First-principles data

With r2SCAN+rVV10, we obtain for Pd$_{2}$Sn$_{2}$S$_{15}$ (No. 1) a shear modulus of 13 GPa and a Young's modulus of 34 GPa.
With PBEsol, we obtain for scheelite-type HoVO$_{4}$ a shear modulus of 63 GPa and a Young's modulus of 168 GPa.
With r2SCAN, we obtain for Mn$_{5}$Fe (No. 12) a shear modulus of 55 GPa and a Young's modulus of 136 GPa.
With r2SCAN, we obtain for HfPdGe (No. 189) a shear modulus of 70 GPa and a Young's modulus of 183 GPa.
With r2SCAN, we obtain for HfTiWAu (P4/nmm) a shear modulus of 48 GPa.
Calculations on YAlB4 (P4/mmm) with r2SCAN yield a shear modulus of 120 GPa and a Young's modulus of 291 GPa.
With r2SCAN, we obtain for ordered AlAs$_{0.5}$P$_{0.5}$ (No. 122) a shear modulus of 48 GPa and a Young's modulus of 121 GPa.
With r2SCAN+U+rVV10, we obtain for Fe3S2I5 (I-4) a shear modulus of 7 GPa and a Young's modulus of 18 GPa.
With r2SCAN+rVV10, we obtain for MgAl$_{2}$Se$_{4}$ (No. 62) a shear modulus of 31 GPa and a Young's modulus of 79 GPa.
With r2SCAN+U, we obtain for LiFeP$_{2}$O$_{7}$ (No. 5) a shear modulus of 31 GPa and a Young's modulus of 79 GPa.
With r2SCAN+rVV10, we obtain for Ag3AuTe2 (I4132) a shear modulus of 13 GPa and a Young's modulus of 36 GPa.
With r2SCAN+U, we obtain for MoPO4 (#2) a shear modulus of 55 GPa and a Young's modulus of 142 GPa.
With r2SCAN, we obtain for KBiTc$_{2}$O$_{6}$ (No. 146) a shear modulus of 74 GPa and a Young's modulus of 187 GPa.
Calculations on cubic Cs$_{3}$Sb with r2SCAN+rVV10 yield a shear modulus of 6 GPa and a Young's modulus of 15 GPa.
Calculations on Sc3Ge (P21/m) with r2SCAN yield a shear modulus of 37 GPa and a Young's modulus of 94 GPa.
With r2SCAN+rVV10, we obtain for HgSnSe (No. 67) a shear modulus of 11 GPa and a Young's modulus of 30 GPa.